First-principles data

Within r²SCAN+rVV10, an O vacancy with 2 La in place of 2 Hf beside it near the interface of amorphous HfO2 on monolayer MoS2 (1.1 Å into the amorphous HfO2 from interface 1) (remark: one site in one model; one charge is only metastable; the defect moves or rebonds away from this site; a nearby site is lower; a lower state of another sort isn't counted; includes a wider rearrangement of the stack; involves a charge at which the stack's own anions bond to each other; the same calculation in HSE06 missed its lab check) is found to have an Et − EV (+2/+1, ML MoS2) of -0.05 eV.

an O vacancy with 2 N in place of 2 O beside it near the interface of amorphous Al2O3 on monolayer MoS2 (in the amorphous Al2O3, 1.5 Å away from interface 1) was studied in r²SCAN+rVV10 (remark: one site in one model; a metastable level in HSE06; includes a wider rearrangement of the stack; the same calculation in HSE06 missed its lab check), where its Et − EV (+2/+1, ML MoS2) equals 0.08 eV.